Calculated properties

compound & symmetry & case & theory & remark & result \\
\hline
sodium ozonide & P2$_{1}$, no. 4 & P = 10 GPa & HSE06 & without LO-TO splitting & ω$_{max}$(Γ) 1169 cm-1 \\
Cs$_{2}$HgSiSe$_{4}$ & I-42m, no. 121 & - & GGA-PBEsol & - & elastic constant C$_{13}$ 7.35 GPa; elastic constant C$_{33}$ 77.40 GPa; elastic constant C$_{44}$ 4.82 GPa; Poisson's ratio (Voigt–Reuss–Hill average) 0.325; polycrystalline longitudinal sound velocity 2.469 km s⁻¹; polycrystalline transverse sound velocity 1.257 km s⁻¹ \\
ZnGa2Se2S2 & C2 & - & SCAN+rVV10 & doubtful: it includes the strain energy of another functional's geometry & E$_{f}$ -0.78 eV atom⁻¹ \\
RuNiZn$_{2}$ & P4/mmm, no. 123 & - & GGA-PBEsol & - & elastic constant C$_{13}$ 173.2 GPa; elastic constant C$_{33}$ 229.8 GPa; elastic constant C$_{44}$ 130.0 GPa; Poisson's ratio (Voigt–Reuss–Hill average) 0.384 \\